{"compound": "(101) rutile MgF2 surface", "space_group": "P4_2/mnm, No. 136", "system": "terminated by F over Mg, from the bulk band edges", "method": "HSE", "E_vac − E_CBM [eV]": 1.1}
{"compound": "(10-14) ilmenite-type SnMgO3 surface", "system": "terminated by half a layer of O over 2 O and MgSn, from the bulk band edges", "method": "r²SCAN", "E_vac − E_CBM [eV]": 4.4}
{"compound": "NaP15", "space_group": "P-1", "system": "(1-10) surface, ending in half a plane of P over 2 P, 2 P, P, half a plane of P and 2 P, from the bulk band edges", "method": "HSE", "E_vac − E_CBM [eV]": 4.1}
{"compound": "(001) monoclinic KH2PO2 surface", "space_group": "C2/c, No. 15", "system": "terminated by H over O, from the bulk band edges", "method": "r²SCAN", "E_vac − E_CBM [eV]": 0.5}
{"compound": "(010) monoclinic MnNaRb2O4 surface", "space_group": "P2_1/m, No. 11", "system": "terminated by O over Rb2NaMnO2, from the bulk band edges", "method": "HSE", "E_vac − E_CBM [eV]": 2.2}
{"compound": "(001) orthorhombic SrBaSi surface", "space_group": "Pnma, No. 62", "system": "terminated by Ba over Si, from the bulk band edges", "method": "r²SCAN", "E_vac − E_CBM [eV]": 1.8}
{"compound": "α-BaZr(PO4)2", "space_group": "C2/m", "system": "(001) surface, ending in half a plane of Ba over O, from the bulk band edges", "method": "r²SCAN", "E_vac − E_CBM [eV]": -0.3}
{"compound": "(010) orthorhombic AlLuO3 surface", "system": "terminated by half a layer of LuO over O, from the bulk band edges", "method": "HSE", "E_vac − E_CBM [eV]": -1.2}